Crystal & Space group & System & Theory & Remark & Result \\
\hline
ordered AlSb$_{0.75}$As$_{0.25}$ & #215 & Bi dopant on an Al site, chemically ordered alloy & r²SCAN+rVV10 & - & unpaired-spin count for q = +2 0.0; unpaired-spin count for q = +1 1; unpaired-spin count for q = 0 0.0; local magnetic moment on the Bi atom in charge state +1, within its PAW sphere -0.01 μ_B \\
ZnInGaO$_{4}$ & #160 & Er dopant on an In site, modeled as ordered, uncharged defects at 1E20/cm³ & r²SCAN + T-matrix and Boltzmann transport & this method missed its lab check; the real, disordered material conducts heat much less well & avg. phonon-defect relaxation rate 1/τ$_{def}$ (f = 2 THz) 45 ns⁻¹ \\
reaction AlCl3* → AlCl2* + Cl* on Al-terminated γ-TiAl(110) precovered with 17.5 Al per nm² & - & 1.37 nm² of surface per periodic cell & harmonic transition-state theory on optB88-vdW//rev-vdW-DF2 & the same calculation in rev-vdW-DF2 missed its lab check on clean surfaces' barriers; may be too fast, as any rise to the separated fragments isn't counted & log10 of the forward rate coefficient in s⁻¹ at 200 °C 9.9; log10 of the forward rate coefficient in s⁻¹ at 300 °C 10.4; log10 of the forward rate coefficient in s⁻¹ at 400 °C 10.8; log₁₀ of the surface reaction probability per collision from the gas phase at 300 °C 0.0 \\
InGaZnO$_{4}$ (R3m) containing 1.4×10²¹ cm⁻³ of B_Ga defects (11.1% of Ga sites) & - & crystalline, Ga and Zn in distinct layers, ordered neutral dopants, lattice constants fixed at pristine r2SCAN values, dopant site symmetry m, SOC neglected & HSE06 on r²SCAN geometries & not checked against measurements & calculated host bandgap before doping 2.995 eV \\
initially bare W(110), then modified (added O: 4.7 per nm²) & - & recoil ejection of WO from the surface, kick along the outward normal to the group WO as a whole with ligands that it shared with its neighbours, which has 10 W-W, 1 W-O and 2 O-W bonds to the surface and whose W lies 1.15 Å below the highest atom, 0.85 nm² cell at 0 K & r²SCAN molecular dynamics & not checked against measurements & est. post-escape outward K.E. of W (recoil energy 16.07 eV) 1.36 eV; est. post-escape outward K.E. of W (recoil energy 17 eV) 3.13 eV; est. post-escape outward K.E. of W (recoil energy 19.02 eV) 5.24 eV \\
dissociation of SiHI$_{2}$* into SiHI* and I* on the Si-terminated TiSi(210) surface (lattice parameters b < c < a) & - & - & RPBE//rev-vdW-DF2 & a bond is so stretched that an adsorbate may be little more than its pieces; no saddle, as the path falls straight to the products & ΔE$_{max}$ of the proposed path vs. adsorbed reactant 0.07 eV \\
reaction Hf(CH3O)(MeCp)2* → Hf(MeCp)2* + CH3O* on Si-terminated HfSi(210) (axes b < c < a) & - & - & optB88-vdW//rev-vdW-DF2 & this method puts whole depositions too far uphill & reaction energy at infinite separation of the adsorbed species 0.97 eV \\
nitrogen vacancy (V_N) in the vicinity of the SiO$_{2}$/GaN(1-100) interface & - & 0.5 Å deep in GaN, measured from interface 1 & HSE06 hybrid DFT & one site in one model; a metastable level; the defect moves or rebonds away from this site; includes a wider rearrangement of the stack; this method missed its lab check & thermodynamic charge transition level ε(+3/+2) referenced to the GaN valence band maximum 2.08 eV \\
Hf on In's site near the interface of amorphous HfO2 on amorphous In2O3 & - & 6.6 Å into the amorphous In2O3 from interface 1, at a site bonded to 6 O, Fermi level at the VBM of amorphous In2O3, against hcp Hf and tetragonal In & r2SCAN meta-GGA & one site in one model; not checked against measurements & formation energy, charge state +1 -6.95 eV \\
substitutional Y on the W site in amorphous W$_{2}$C & - & averaged over sites & RPBE on r²SCAN geometries & not checked against measurements; a learned potential made the glass & formation energy of the substitutional atom, bulk Y and W references 0.02 eV \\
(100) facet of LiF & - & ligand transfer F* + SiCl3(CH3) → Cl* + SiFCl2(CH3), which hands Cl to a top Li atom (originally bonded to 5 F), simulation cell with a 1.18 nm² cross-section parallel to the surface & transition-state theory on r²SCAN+rVV10 & this method missed its lab check on barriers; a lower path may exist; the products lie above the transition state & log10 of the rate in s⁻¹ at which a free site reacts over the barrier with the gas at 1 Torr, 150 °C -6.4; log10 of the rate in s⁻¹ at which a free site reacts over the barrier with the gas at 1 Torr, 250 °C -4.9; log10 of the rate in s⁻¹ at which a free site reacts over the barrier with the gas at 1 Torr, 350 °C -3.9; log10 of the unimolecular rate constant in s⁻¹ at 150 °C, adsorbed state to transition state 0.9; log10 of the unimolecular rate constant in s⁻¹ at 250 °C, adsorbed state to transition state 3.1; log10 of the unimolecular rate constant in s⁻¹ at 350 °C, adsorbed state to transition state 4.5 \\
a-InGaO (In:Ga = 1:1) & - & Ga atom (bonded to 4 O; 2.73 Å from the defect) at interstitial H (charge -1; as a hydroxyl; nearest metals Ga at 2.3 Å, In at 2.6 Å, In at 2.7 Å, Ga at 2.7 Å and Ga at 2.7 Å) & LAK on r²SCAN geometries & such values missed their lab check; a learned potential made the glass; metals trap two of the electrons, and in HSE06 such forms are almost never as stable as charge +1; includes a lasting rearrangement of the glass & ⁷¹Ga quadrupole coupling constant (C_Q) 23.8 MHz \\
monoclinic ZrO$_{2}$ & #14 & Pd dopant on a Zr site, M$_{tot}$ = 1 μ_B at q = -1, M$_{tot}$ = 0 μ_B at q = -2, metastable state at q = -2 & DD-r²SCAN & a lower electronic state was found; the host also self-traps holes; such values missed their lab check & PL band width W(0 K) for hole capture by the -2 state 0.53 eV \\
theta-Al2O3 & C2/m & vacancy of O next to a vacancy of O, charge -1, spin 1/2, on the O site with 3 Al at a mean 1.83 Å and the O site with 3 Al at a mean 1.79 Å, about C1 symmetry, nucleus: Al with 6 O at 1.84 to 2.04 Å, 5.28 Å from the atom with the most spin & HSE06 hybrid DFT & the isotropic part lacks core polarization & ²⁷Al Fermi contact coupling A$_{iso}$ 43.3 MHz; axial part b of the aluminum-27 hyperfine interaction (A∥ = A$_{iso}$ + 2b) 0.55 MHz \\
reaction Pt(MeCp)(CH3)3* + H* → Pt(MeCp)(CH3)2* + CH4* on Pt(111) & - & - & harmonic transition-state theory on optB88-vdW//rev-vdW-DF2 & the same calculation in rev-vdW-DF2 missed its lab check on barriers & log10 of the forward rate constant in s⁻¹ at 200 °C, per site at unit coverages 1.9; log10 of the forward rate constant in s⁻¹ at 300 °C, per site at unit coverages 4.0; log10 of the forward rate constant in s⁻¹ at 400 °C, per site at unit coverages 5.4 \\
2×1-reconstructed (100) face of germanium with each row consisting of identically oriented SH–Ge–Ge–H dimers & - & band of the S-H stretch of SH bonded to Ge (one mode per cell) at the reacting site before the step S-H* + HfCl4 → S-HfCl3* + HCl, cell covering 1.3 square nanometres & r²SCAN+rVV10 & not checked against measurements & IR intensity per cell from the dynamic dipole normal to the surface 0.0 km/mol \\
TiSi$_{2}$ & #70 & I$_\text{i}$ diffusion, in its stable configuration I displaces one Si atom and occupies its site, shortest axis a, longest axis c, slowest diffusion, along [010] & r²SCAN + harmonic transition-state theory & not checked against measurements; the small cell strains the interstitial, raising its energy; the small cell strains the saddle, raising its energy; one saddle of the network is mostly a move of host atoms, with an assumed prefactor; one hop wasn't confirmed by a DFT saddle, so a barrier may be higher; most of the impurity would be trapped at vacancies, so a measured diffusivity would be lower & log10 diffusivity (m²/s, T = 100 °C) -49.2; log10 diffusivity (m²/s, T = 400 °C) -30.5; log10 diffusivity (m²/s, T = 800 °C) -21.8; diffusion activation energy Q (from the slope of the Arrhenius plot at 400 °C) 3.11 eV; common logarithm of the diffusion frequency factor D₀ in m²/s at 400 °C -7.2 \\
amorphous indium gallium zinc oxide with an atomic ratio of In:Ga:Zn = 1:2:1 & - & O atom (bonded to 2 Ga and 1 Zn; 3.73 Å from the defect) at interstitial H (charge -1; as a hydroxyl; nearest metals Ga at 2.4 Å, Ga at 2.4 Å, In at 2.8 Å, Ga at 2.9 Å and Ga at 3.0 Å) & r2SCAN meta-GGA & such values missed their lab check; a learned potential made the glass; it may ionize in a larger cell; metals trap two of the electrons, and in HSE06 such forms are almost never as stable as charge +1; includes a lasting rearrangement of the glass & ¹⁷O quadrupole coupling C_Q (eQV_zz/h) 5.26 MHz; EFG asymmetry parameter η 0.13 \\
Pb adatom on free-standing 1L 1H-WSe$_{2}$ with a WSe6 nanopore (one W and all six Se bonded to it absent) & - & - & rev-vdW-DF2 on r²SCAN+rVV10 geometries & the same calculation in r2SCAN+rVV10 missed its lab check; the empty opening is metastable & −ΔE$_{ads}$ at the most stable site, relative to the free atom 6.22 eV; energy relative to an adatom on the pristine sheet at its deepest site -5.28 eV \\
one Ar atom on free-standing graphene with a Stone-Wales defect & - & - & HSE06-D3(BJ) on r²SCAN+rVV10 geometries & r2SCAN+rVV10 missed its lab check on the few such cases measured & E(physisorbed system) − E(clean surface) − E(free adsorbate) -0.104 eV \\
BCl$_{3}$ on the bare niobium (110) surface & - & molecularly adsorbed at 0.81 per nm² & vdW-DF2 & the same calculation in r2SCAN+rVV10 missed its lab check; at best metastable, as a reacted form is lower in r2SCAN+rVV10 & E$_{ad}$ (negative values indicate attraction to the surface) -1.48 eV \\
polar orthorhombic (Pca21) HfO2 with Y on 6.25% of the cation sites and compensating vacancies on 1.56% of the O sites & - & clamped to the polar phase's (111) plane at 0% biaxial strain, in its own lowest orientation, one quasi-random Hf30Y2O63 cell & r²SCAN+rVV10 & - & average AIM (Bader) charge of Y 2.24 e; average AIM (Bader) charge of Hf 2.73 e; average AIM (Bader) charge of O -1.37 e \\
Sc/P-codoped Hf$_{0.5}$Zr$_{0.5}$O$_{2}$ in the antipolar Pbca phase, 6.25 cation% Sc and 6.25 cation% P & - & 0 GPa, Hf$_{14}$Zr$_{14}$Sc$_{2}$P$_{2}$O$_{64}$ quasirandom supercell, single configuration & HSE06 on r²SCAN+rVV10 geometries & not checked against measurements & total energy relative to the ferroelectric orthorhombic phase (Pca21) 14.4 meV per formula unit \\
monoclinic Ga$_{2}$O$_{3}$ & - & S dopant on an O site, charge +1, spin 1/2, on the O site with 3 Ga at a mean 1.91 Å, about C1 symmetry, nucleus: Ga with 4 O at 1.82 to 1.87 Å, 2.98 Å from the atom with the most spin & HSE06 hybrid DFT & this charge is never the stable one; the isotropic part lacks core polarization & ⁶⁹Ga principal hyperfine coupling constant (smallest in magnitude) -33.0 MHz; intermediate-magnitude principal value of the ⁶⁹Ga hyperfine tensor -33.7 MHz; largest-magnitude principal value of the ⁶⁹Ga hyperfine tensor -36.0 MHz \\
added iridium atom in amorphous SiOₓ at x = 1.5 & - & averaged over the lowest-energy site in each cell & DD-PBE0 on r²SCAN geometries & not checked against measurements; the glass is a bond-switching model & charge-state transition level (3+/2+) referenced to the VBM 0.34 eV; charge-state transition level (2+/1+) referenced to the VBM 0.47 eV; charge-state transition level (1+/0) referenced to the VBM 2.56 eV; charge-state transition level (0/1-) referenced to the VBM 3.17 eV \\
(101) surface of α-cristobalite SiO$_{2}$ with a single-silanol density of 4.9 nm⁻² & - & Ga atom (in C6H18ClGaSbSi2; bonded to Cl and Sb, and to 2 O of the surface) of the adsorbed product of the step O-GaCl2* + Sb(SiMe3)3 → O-GaCl(Sb(SiMe3)2)* + SiMe3Cl (earlier: GaCl3 monomer binds at O-H and loses Cl as HCl), surface coverage 0.61 nm⁻² & PBEsol ΔSCF on r²SCAN+rVV10 geometries & its lab check passed, but had no case like this; its calibration, in a metal, may not carry over; the product may have lower forms; less sure, as electrons probably drifted into a level that the hole pulls down & E$_{B}$(Ga 2p3/2) (adsorbate-free surface E$_{vac}$ = 0, calibrated to one experimental line) 1123.30 eV \\
dissociation of SiH$_{4}$* into SiH$_{3}$* and H* on the Si-terminated Mo$_{3}$Si(110) surface precovered with 8.9 Si atoms/nm² & - & 1.35 nm² of surface per periodic cell & harmonic transition-state theory on r²SCAN+rVV10//rev-vdW-DF2 & the same calculation in rev-vdW-DF2 missed its lab check on clean surfaces' barriers & log10 of the forward rate coefficient in s⁻¹ at 200 °C 7.3; log10 of the forward rate coefficient in s⁻¹ at 300 °C 8.0; log10 of the forward rate coefficient in s⁻¹ at 400 °C 8.4; log10(k$_{rev}$/s⁻¹) at 300 °C, per site at unit coverages -0.9; log₁₀ of the surface reaction probability per collision from the gas phase at 300 °C -3.5 \\
amorphous In-Ga-Zn oxide (In:Ga:Zn = 2:1:3) & - & O atom (neighbours Zn at 1.98 Å (which has 4 O), Ga at 2.00 Å (5 O), Zn at 2.05 Å (4 O), In at 2.28 Å (6 O)), defect-free, quenched sample 6, 1 eV broadening, energy scale calibrated to ZnO's measured peak & LAK with a full core hole on r²SCAN geometries & such values missed their lab check; a learned potential made the glass & onset energy of the oxygen K-edge NEXAFS spectrum at the 0.25 Mb level 532.32 eV; spectral centroid E$_{c}$ of the oxygen K-edge absorption in the range 528 to 548 eV 538.00 eV; oxygen K-edge absorption peak energy (1st of 4 peaks) 534.0 eV; energy of the 2nd of 4 peaks in the O K-edge XANES 535.4 eV; O K-edge photoabsorption peak location (no. 3 of 4) 538.2 eV; energy position of peak 4 of 4 in the O K-edge X-ray absorption near-edge structure 541.9 eV \\
the gas-phase dissociative ionization e⁻ + Ti(NH2)(NMe2)2 → Ti(NH2)(NMe2) + NMe2⁺ (rearranged) + 2 e⁻ & - & - & B2GP-PLYP-D3(BJ)//ωB97X-D3(BJ) & not checked against measurements; a structure keeps a stray imaginary mode & thermochemical threshold at 0 K 9.38 eV \\
a (001) superlattice of anatase TiO2 and HfO2 & - & 2 and 1 cation planes in turn, stress-free, space group C2/c, the ideal anatase cell's axes a ≤ b & DFT-LDA & not checked against measurements & lattice constant a 3.826 Å; b 3.826 Å; cell length c 9.785 Å; V/Z 35.80 Å³; greatest deviation of any interaxial angle from 90° 0.2 degrees \\
beta-Si$_{3}$N$_{4}$ (0001) surface, 6.0 NH$_{2}$/nm² + 6.0 NH/nm² & - & reaction N-SiH(NMe2)2* + NH2 → N-SiH(NH2)(NMe2)* + NMe2 (ligand's substitution by a radical; following N-H* + SiH(NMe2)3 → N-SiH(NMe2)2* + HNMe2; the grafted Si is bonded to one NH of the surface), cell cross-section 1.50 nm² parallel to the surface & transition-state theory on r²SCAN+rVV10 & not checked against measurements; a barrierless path may exist; an electron probably moves on adsorption; the surface has already gained unpaired spins & log10 of the rate coefficient in s⁻¹ for crossing the barrier out of the adsorbed state at 100 °C 6.7; log10 of the rate coefficient in s⁻¹ for crossing the barrier out of the adsorbed state at 200 °C 8.1; log10 of the rate coefficient in s⁻¹ for crossing the barrier out of the adsorbed state at 300 °C 9.0; log10 of the rate coefficient in s⁻¹ for crossing the barrier out of the adsorbed state at 400 °C 9.7 \\
4L GaSe (AbbA/CaaC/AbbA/BaaB) & - & bottom-up stacking notation, uppercase anions & DFT-LDA & not checked against measurements & valence-band maximum (VBM) vs. vacuum above the slab -5.342 eV; conduction band edge E$_{c}$ relative to the vacuum level on the upper side -4.141 eV \\